Calculated properties

## AgCuS(010) surface (Cmcm, no. 63), 10.1 Å thick layer
r²SCAN results
E_vac − E_VBM: 5.0 eV

## zinc-blende SiGe(110) surface (F-43m, no. 216), d_slab = 11.8 Å, hydrogen termination
PBEsol results
E_vac − E_VBM: 4.4 eV